When MnW₃Si₈ in P4/mmm (double counting: fixed, bands: r2scan, kelvin: 600) is calculated with r²SCAN+DMFT at 600 K with a fixed double counting, paramagnetic, the DMFT bandgap E_g in the PM phase is 0.0 eV, the long-lived local magnetic moment (DMFT) is 0.56 μ_B and the instantaneous local moment (DFT+DMFT) is 1.86 μ_B.